First-principles data

| Compound | Space group | System | Method | Remark | Result |
|---|---|---|---|---|---|
| S4Se6Sn4Ti | P3m1, trigonal | biaxially strained by +1.5% in the (0001) plane | vdW-DF3-opt1 | - | energy relative to the unstrained cell 3.984 meV/atom; mean in-plane stress, positive in tension 1.815 GPa |
| CdHg3SeTe3 | R3m | - | r2SCAN meta-GGA | - | volume 33.9 Å³ per atom |
| Cs3Rb3H3BrCl2 | Cm | - | vdW-DF3-opt1 | - | calculated band gap 3.12 eV |
| niobium germanide (NbGe2) | I4/mmm, tetragonal | - | DFT-LDA | without LO-TO splitting | highest zone-center phonon frequency 222 cm⁻¹ |
| Al2As2InP | I-4m2, tetragonal | - | MGGAC | - | hole mass (harmonic mean over directions) 0.323 m_e |
| cadmium zinc tin arsenide (CdZnSn2As4) | I-4, tetragonal | P = 4.5 GPa | PBE0-1/3 | - | calculated smallest direct gap 1.941 eV |
| Mg2ZnCu3 | R-3m | - | r2SCAN meta-GGA | - | formation energy -0.17 eV per atom |
| calcium niobium boride (CaNbB4) | P6/mmm, hexagonal | - | SevenNet-0 (machine-learned potential) | - | elastic constant C44 98.81 GPa; Poisson's ratio (Hill average) 0.298; longitudinal speed of sound in a polycrystal 8.764 km/s; transverse speed of sound in a polycrystal 4.703 km/s; elastic Debye temperature 716.2 K |
| NaLi2Sb | R3m | - | GGA-PBEsol | without LO-TO splitting | highest zone-center phonon frequency 397 cm⁻¹ |
| AcBr2I | Cmcm, orthorhombic | ε_[010] = +2%, uniaxial | r2SCAN meta-GGA | - | calculated band gap 3.28 eV |
| calcium mercury zinc sulfide (CaHgZnS3) | P3m1, trigonal | - | HSE06 hybrid DFT | - | calculated smallest direct gap 1.637 eV |
| BaSrSeSO8 | P3m1 | -0.5% biaxial strain in the (10-10) plane | GGA-PBEsol | - | energy relative to the unstrained cell -0.454 meV/atom; mean in-plane stress, positive in tension -0.239 GPa |
| ScHfNO2 | I212121 | - | GGA-PBEsol | - | static dielectric constant 52.1 |
| barium lead chloride (BaPbCl4) | P4/mmm, tetragonal | - | GGA-PBEsol | - | elastic Debye temperature 178.0 K |
| yttrium aluminum carbide (Y2AlC) | R-3m, rhombohedral | - | GGA-PBEsol | - | volume 21.1 Å³ per atom |
| K4PtP2S8 | P-1 | - | DFT-LDA | doubtful: it includes the strain energy of another functional's geometry | formation energy -0.92 eV per atom |
| intermetallic Zr2RuIn | P4/mmm, tetragonal | P = 8 GPa | r2SCAN meta-GGA | - | calculated band gap 0.00 eV |
| GaSc2AlN4 | Cm | - | DD-r2SCANH | - | calculated band gap 2.34 eV |
| C2CrN4Nb4V | Cm, monoclinic | - | optB86b-vdW | - | volume 10.3 Å³ per atom |
| Cd6SeTe5 | P31m, trigonal | - | TM | - | hole mass (harmonic mean over directions) 0.232 m_e; energy of mixing from CdSe and CdTe in the P63mc structure 3.403 meV/atom |
| TiRu2AgAl2 | Cmmm | - | GGA-PBEsol | - | volume 14.2 Å³ per atom |
| intermetallic Pd2Cd5Cu | Cmmm, orthorhombic | fixed Pd2Cd5Au cell | r2SCAN meta-GGA | without LO-TO splitting | highest zone-center phonon frequency 170 cm⁻¹ |
| CsNa2O8P2Sc | P-3m1, trigonal | - | GGA-PBEsol | - | bulk modulus 70 GPa |
| Al3As2Ga5N6 | P3m1, trigonal | - | WC | - | density of states within about 0.4 eV of the Fermi level 0.141 states/eV per atom |